| Compound | Method | Result |
|---|---|---|
| I4/mmm In(110) on Pmn21 AgCd2GaS4(100) | r2SCAN+rVV10 | shortest distance across 2.59 Å; interface dipole -0.801 eV |
| Pm-3m KZnF3(110) on F-43m BeTe(110) | r2SCAN+rVV10 with HSE06 band edges | valence offset (film less substrate) -3.95 eV; conduction offset (film less substrate) 0.0448 eV |
| Pm-3m MgAu(100) on Pna21 MgSiN2(100) | r2SCAN+rVV10 | shortest distance across 2.07 Å; interface dipole -0.114 eV |
| cubic AlP(111)A/hexagonal ZnS(0001)B | r2SCAN+rVV10 with HSE06 band edges | valence offset (film less substrate) 0.338 eV; conduction offset (film less substrate) -0.838 eV |